First-principles data

Crystal	Case	Functional	Remark	Result
fluorinated (-111) surface of monoclinic HfO2 with 18.3 F atoms per nm²	C atom (bonded to H and 2 C; one of 4 alike) of intact adsorbed benzotriazole, surface concentration Γ = 0.76 nm⁻²	r²SCAN+rVV10	the surface is metastable, as it has a lower form; a bond of the surface opens	bond length d(C-H) 1.08 Å; smallest bond length d(C–C) 1.38 Å; longest C–C bond 1.40 Å; height above the topmost non-hydrogen atom of the adsorbate-free surface 1.7 Å
bare α-quartz SiO2(0001), closed by siloxane bridges	C atom (in C3H9Si; bonded to 3 H and Si; one of 3 alike) of the adsorbed product of the step SiMe3(NMe2) → SiMe3* + NMe2*, coverage 0.70 per nm²	r²SCAN+rVV10	the product may have lower forms	bond length d(C-H) 1.09 Å; bond length d(C-Si) 1.86 Å; height above the topmost non-hydrogen atom of the adsorbate-free surface 2.8 Å